First-principles data

* tetragonal Pt2Si, slab: large: r²SCAN (remark: −0.03 eV on another face) r²SCAN adsorption energy difference ΔE_H* − ΔE_S* 0.45 eV